RPBE//r2SCAN+rVV10 predicts that the etch step (*Si)2(*SiH)Si(NH2) + HBr(g) → (*Si)2(*SiH)SiBr + NH3(g) (HBr replacing NH2) on (2×1)-reconstructed Si(100) surface with one NH2/H pair on every dimer and all NH2 on the same side of the row (simulation cell of 1.18 nm²) (remark: not checked against measurements; a proton is already shared or passed in the adsorbed state) has a ΔE_ads prior to reaction (< 0 when bound) of -0.50 eV. r2SCAN+rVV10 gives the band of the scissor of SiH2 bonded to two O (mixed with the Si-O stretch of O bonded to Ga and Si; one mode per cell) at the reacting site after the step O-SiH3* + H2O → O-SiH2(OH)* + H2 (earlier: SiH3(NiPr2) binds at O-H and loses NiPr2 as HNiPr2) on OH-terminated amorphous InGaZnO4 (6.9 OH nm⁻²) (in-plane cell area of 1.2 nm²) (remark: such values missed their lab check in r2SCAN+rVV10; one small patch, and a learned potential made the glass; the product may have lower forms) a harmonic frequency of 1021 1/cm and a harmonic wavenumber ν̃ of the deuterated analogue (D instead of H) of 736 1/cm. harmonic transition-state theory on r2SCAN+rVV10//rev-vdW-DF2 predicts that the surface reaction RuCl2(CO)3_ads → RuCl(CO)3_ads + Cl_ads on Ru(0001) with 11.8 × 10¹⁴ cm⁻² of preadsorbed Si (in-plane cell area 1.02 nm²) (remark: the same calculation in rev-vdW-DF2 missed its lab check on clean surfaces' barriers; the layer has a lower arrangement that the search missed; an earlier saddle may be higher; may be too fast, as any rise to the separated fragments isn't counted) has a log10 of the fraction of gas-phase collisions with the surface that lead to reaction at 300 °C of 0.0. r2SCAN meta-GGA gives one additional C atom incorporated in an amorphous W4N matrix (in one cell, at the highest saddle of the easiest endless path, with nearby atoms W 1.94, W 1.96, W 2.22, W 2.28, W 2.30 Å away) (remark: a learned potential made the glass) an imaginary wavenumber of C with the host held fixed, lowest of its three modes of 115 1/cm, a frozen-host C vibrational frequency ν_2 (second of three in ascending order) of 531 1/cm and a carbon vibrational wavenumber in the fixed host (highest of three modes) of 990 1/cm. DD-r2SCAN gives an indium-for-hafnium substitution paired with a niobium-for-hafnium substitution (InHf–NbHf) in monoclinic HfO2 (spin magnetic moments of 1 and 0 μB in charge states +1 and 0, respectively) a generalized coordinate change ΔQ, charge states +1/0 of 3.35 amu^½ Å and a largest single-atom relaxation between charge states +1 and 0 of 0.17 Å. PBEsol on r2SCAN+rVV10 geometries gives a short-circuited Mo(110)/wurtzite Al0.67Sc0.33N(0001)/Mo(110) capacitor (8 cation planes thick, ordered alloy with zigzag chains of the rarer cation, bcc Mo strained to fit the film, abrupt single-domain model, with Al in place of all the outermost cations at its top interface, polarized away from the top interface) (remark: not checked against measurements) a Δ(E_CBM − E_F) at the top interface relative to the stoichiometric termination of -0.09 eV. rev-vdW-DF2 gives TiBr4 on Al-terminated Al3Ti(110) with a preadsorbed CH3CH(CH2)CH3 density of 3.6 × 10¹⁴ cm⁻² (in-plane cell area 1.4 nm²) (remark: the program warned about an electronic state; an adsorbed state may be short-lived) a net Bader charge of the adsorbate of -0.19 e, a ΔΦ (after minus before adsorption) of 0.41 eV and a harmonic ν_max of the adsorbate of 374 1/cm. ωB97M-V/SMD//B3LYP-D4 predicts that the aqueous cleavage of the Si-N bond of Si(OSi(OH)3)(OH)2-NHSiH3 (a cluster model of nitride with silica on it) by water (helped by NH3) (associative attack at 1 molar etchant, with 3 more water molecules included explicitly) (remark: this method missed its lab check) has an electronic energy ΔE of the prereaction complex referenced to the free reactants of -71.4 kJ mol⁻¹, an electronic energy of the first saddle point (Si–O bond making with H transfer) relative to the separated-reactant asymptote of -28.1 kJ mol⁻¹, an electronic energy of adduct IM1 with respect to the separated reactants of -60.7 kJ mol⁻¹, a relative electronic energy of TS2 (H transfer, separated reactants as zero) of -28.7 kJ mol⁻¹, a ΔE_el(separated reactants → adduct IM2) of -63.4 kJ mol⁻¹ and a relative electronic energy of TS3 (Si-N scission, separated reactants set to zero) of -60.1 kJ mol⁻¹.